{"compound": "Na3InP2O8", "space_group": "C2/m", "system": "N(O) defect (site 3 of 3), 1 out of 24", "method": "GW (G0W0@r²SCAN)", "theoretical widest band gap in the vicinity of the Fermi level [eV]": 3.773, "theoretical E_gap (HOMO-LUMO) [eV]": 3.773}
{"compound": "Hf2MnRh (1 1 0) surface", "space_group": "P4/mmm", "system": "8.9 Å thin film", "method": "HSE06", "theoretical band gap [eV]": 0.00}
{"compound": "BaNi2Si", "system": "(100) film, roughly 10 Å in thickness, outermost Ba sites occupied by Ca", "method": "PBEsol", "electron work function [eV]": 3.70}
{"compound": "YAgSe2", "space_group": "P-421m", "system": "(001) surface, 12.8 Å film", "method": "PBEsol", "valence band maximum below the vacuum level [eV]": 5.42}
{"compound": "MgSc4Ag2Zn", "space_group": "R-3m", "system": "In substituting for Mg, 1 in 4", "method": "MS-PBEl", "remark": "doubtful: it includes the strain energy of another functional's geometry", "ΔE_sub [eV]": -1.08}
{"compound": "L21 GdPd2In (1 1 0) surface", "system": "4.8 Å thin film", "method": "r2SCAN", "remark": "doubtful: it includes the strain energy of another functional's geometry", "E_surf [J m-2]": 0.89}
{"compound": "wolframite-type GaNbO4 (0 1 0) surface", "system": "5.6 Å thin film", "method": "SevenNet-l3i5 (machine-learned potential)", "remark": "doubtful: the cells may differ in a second way, such as a distortion that only some of them made, so their differences needn't come from the stated change", "E_surf [J m-2]": 0.45}
{"compound": "RhPt5", "space_group": "Cmmm", "system": "(100) surface, 5.8 Å film", "method": "HSE12", "theoretical band gap [eV]": 0.00}
{"compound": "Mg5Hf3 (1 1 0) surface", "space_group": "P4/mmm", "system": "6.6 Å thin film", "method": "HSEsol", "electron work function [eV]": 3.59}
{"compound": "In2Ga2P3As (11-20) surface", "space_group": "P3m1", "system": "6.0 Å thin film", "method": "HISS", "CBM depth below vacuum [eV]": 4.19}
{"compound": "C2N2H5Cl", "space_group": "Cmc2_1", "method": "HISS", "remark": "doubtful", "hole eff. mass (directional harmonic avg.) [m_e]": 6.445}
{"compound": "LiNbO3-type ZnTiO3", "space_group": "R3c", "system": "Cd(Ti) defect, 1 out of 8", "method": "HSE06", "ΔE_sub [eV]": 10.87}
{"compound": "Ca5MgTe6", "space_group": "C2/m", "method": "HSE06", "remark": "doubtful: it includes the strain energy of another functional's geometry", "E_form [eV/atom]": -1.68}
{"compound": "Ag8Ga", "space_group": "I4/mmm", "method": "HSE06", "density of states within about 0.2 eV of the Fermi energy [states/eV per atom]": 0.230}
{"compound": "FeTaNbS6", "space_group": "P1", "method": "PET-OMat-S+D3(BJ) (machine-learned potential)", "bulk modulus [GPa]": 58}
{"compound": "Pd5Zn2Si (1 0 0) surface", "space_group": "Pbam", "system": "10.7 Å thin film", "method": "HSE06", "electron work function [eV]": 4.42}
{"compound": "Ca2MgRh3", "system": "(10-10) film, with a thickness of about 10 Å, orientation given in the ordered crystal's own axes", "method": "PBEsol", "density of states within about 0.2 eV of the Fermi energy [states/eV per atom]": 0.831}
{"compound": "In4Se3S", "space_group": "P-3m1", "system": "V(S)^{×} defect, 48-atom supercell, referenced to the pure elements", "method": "optB88-vdW", "remark": "doubtful: it includes the strain energy of another functional's geometry", "defect formation enthalpy ΔHf [eV]": 2.45}
{"compound": "Co3In2O8 (1 1 0) surface", "space_group": "C2/m", "system": "14.8 Å thin film", "method": "r²SCAN+rVV10", "density of states within about 0.2 eV of the Fermi energy [states/eV per atom]": 0.305, "spin polarization around the Fermi energy [%]": -93.03, "max. atomic spin moment ms [μB]": 1.881}
{"compound": "ScRhCoIn", "space_group": "F-43m", "method": "r2SCAN", "theoretical band gap [eV]": 0.00}
{"compound": "InSnBr3 (0001) surface", "space_group": "R-3", "system": "14.2 Å thin film", "method": "PBEsol", "CBM depth below vacuum [eV]": 2.82}
{"compound": "SrZn2Al6", "space_group": "P4/mmm", "method": "HSE03", "remark": "doubtful", "density of states within about 0.4 eV of the Fermi energy [states/eV per atom]": 0.364}
{"compound": "A15 V3Sb", "method": "rev-vdW-DF2", "density of states within about 0.4 eV of the Fermi energy [states/eV per atom]": 0.879}
{"compound": "Sc5Si3", "space_group": "P6_3/mcm", "system": "Ca(Sc) defect (8-fold site), 1 out of 30", "method": "rVV10", "density of states within about 0.4 eV of the Fermi energy [states/eV per atom]": 0.679}